Simulation summary

We ran GGA-PBEsol on CsNa2H2F in Immm and found that its electron band mass is 0.59 mₑ.